Simulation summary

* C5H6O6U (P21/c), (10-1) surface, ending in half a plane of O over H (out of HCO2), O (out of UH2C3O2), half a plane of H, UH2C3O (out of UH2C3O2), CO, CO2 (out of HCO2), H, half a plane of O and H: r2SCAN+rVV10 shift of the outer O atoms toward the vacuum, relative to the slab midplane -0.09 Å
* alpha-quartz SiO2 (P3221), N on O's site next to N on O's site: HSE06 (remark: the host may rearrange around N_O–N_O(0); N_O–N_O(0) may not be converged) E_b (isolated defects minus complex) for E_F at midgap 0.85 eV, E_b (isolated defects minus complex) for neutral defects 1.15 eV
* InZnAgSe3 (#8), Ag_Zn, under the most favorable growth conditions for the defect: r2SCAN+rVV10 with HSE06 band edges charge-state +1 formation energy (E_F at the VB maximum) 1.28 eV, charge-state 0 formation energy (E_F at the VB maximum) 0.47 eV, charge-state -1 formation energy (E_F at the VB maximum) 0.73 eV
* (10-1) WNb12O33 surface (#5), terminated by O over half a plane of Nb, half a plane of O, O (out of 3 O), half a plane of Nb, 2 O (out of 3 O), half a plane of O, half a plane of Nb and O: r2SCAN filled surface-state level above E_v 0.72 eV, directionally averaged tensile surface stress 2.3 N/m
* GaLaOS2 (#57), V_S, crystallographic site 4d, (x, y, z) = (0.34, 0.51, 0.25): r2SCAN with HSE06 band edges (remark: further charges may be stable) emission bandwidth at 300 K for electron capture by a center of charge +1 0.52 eV
* LaAsS (#62): r2SCAN formation energy from the elements -1.9 eV/atom
* PtTa2Se2S4 (#12): r2SCAN+rVV10 area-normalized exfoliation energy 22.8 meV Å⁻², E_exf 77 meV/atom, density of states D(E_F) of the free-standing layer 0.13 per eV per atom, monolayer band overlap 0.66 eV, work function of the layer 5.35 eV
* orthorhombic BaF2, Y_Ba: r2SCAN with HSE06 band edges zero-phonon transition energy for hole capture by the q = 0 defect 8.23 eV, relaxation energy for hole capture in charge state 0 2.50 eV, peak photon energy emitted if hole capture by the 0 charge state is radiative 5.73 eV, emission linewidth at 300 K for hole capture by the 0 charge state 0.88 eV
* Sr3P4 (#43), Se_P, 16b (0.09 0.17 0.99), allowed μ_i giving the lowest defect E_form: r2SCAN+rVV10 with HSE06 band edges charge-state +1 formation energy (E_F at the VB maximum) 0.54 eV, charge-state 0 formation energy (E_F at the VB maximum) 1.12 eV, charge-state -1 formation energy (E_F at the VB maximum) 2.11 eV
* GeO (Pca21), Ni on Ge's site: HSE06 (-/0) thermodynamic transition level above the valence band edge 1.44 eV, (-/0) thermodynamic transition level below the conduction band edge 1.27 eV, (2-/-) thermodynamic transition level above the valence band edge 1.96 eV, (2-/-) thermodynamic transition level below the conduction band edge 0.75 eV
* antifluorite Na2S (Fm-3m): r2SCAN with HSE06 band edges p-type doping limit above the VBM 0.50 eV, depth of the n-type pinning level below E_C -0.65 eV
* CoAsS (#31), self-localized electron: r2SCAN (remark: no self-trapped carrier was found) E_trap 0.00 eV